{"formula": "PtLiTe", "sg": "F-43m, no. 216", "xc": "r2SCAN", "formation energy [eV per atom]": -0.7}
{"formula": "Cu2RbSi", "sg": "R-3m, no. 166", "xc": "PBEsol, harmonic", "lowest optical phonon at Γ (negative if imaginary) by PBEsol [cm⁻¹]": 37, "highest phonon at Γ without the LO shift by PBEsol [cm⁻¹]": 347, "lowest phonon among the waves that double the cell (negative if imaginary) by PBEsol [cm⁻¹]": 22, "most imaginary phonon (negative, or 0 if there is none) by PBEsol [cm⁻¹]": 0, "top of the phonon spectrum by PBEsol [cm⁻¹]": 366, "mean phonon frequency by PBEsol [cm⁻¹]": 160}
{"formula": "YHO", "sg": "P4/nmm, no. 129", "xc": "r2SCAN", "formation energy [eV per atom]": -2.5}
{"formula": "Li2Si6O13", "sg": "P-1, no. 2", "xc": "r²SCAN, of the electrons alone, at long wavelengths", "birefringence": 0.019, "refractive index": 1.490}